Calculated properties

## ferroelectric orthorhombic HfO2, Sc-Ta pair (Sc_{Hf}–Ta_{Hf}), charge -1, spin 1/2, about C1 symmetry, nucleus: Ta with 7 O at 1.98 to 2.33 Å, part of the defect and with the most spin
PBEsol on HSE06 geometries results
remark: transition-metal guests' couplings missed their lab check; the electron may be partly the host's own; the orbital term is left out, and may be large; the isotropic part lacks core polarization
dipolar hyperfine coupling constant of ¹⁸¹Ta (T in A∥ = a_iso + 2T): -68.9 MHz